bare Si(100) p(2×2) surface with tilted dimers, surface Si atom (bonded to 3 Si, and to S of the adsorbate; 0.3 Å below the adsorbate-free surface's top heavy atom) beside reacted SF4 (split into FS (on Si) and 3 × F (on Si)), surface coverage 0.85 nm⁻²
functional: r2SCAN+rVV10
remark: other products may be lower
d_min(Si–Si): 2.35 Å
max. Si-Si bond distance: 2.42 Å
length of the Si-S bond to the adsorbed species: 2.13 Å